First-principles data

[r2SCAN+rVV10] InGa2AlSb4 (I-42m): magnetization M = 0.00 μ_B/atom
[HSE] TiTaRu4AlSi (P4/mmm, no. 123): calculated lowest direct bandgap = 0.57 eV, ρ_calc = 10.38 g/cm^3, energy relative to competing phases = 39 meV/atom
[HSE] GeSi3C4 (I-42m, no. 121): magnetization M = 0.00 μ_B/atom
[r²SCAN] lithium nickel oxide (Li2NiO2) (P-3m1, no. 164): magnetization M = 0.00 μ_B/atom
[HSE] terbium gallium fluoride (TbGaF4) (Cm, no. 8) (remark: 4f levels left out): calculated bandgap energy = 3.62 eV
[r²SCAN] magnesium platinum oxide (MgPtO3) (P2_1/c, no. 14), (112) surface plane: γ_surf = 1.86 J m-2
[r²SCAN] calcium magnesium zinc nitride (CaMgZn4N4) (P-3m1, no. 164): bulk modulus B0 = 141 GPa
[PET-MAD corrected by r2SCAN+rVV10, by classical dynamics] AlNOF4 (Pc, no. 7), temperature: 600: mean linear thermal expansion coefficient from 300 to 600 K by molecular dynamics with a DFT-corrected potential = 27.2 ppm/K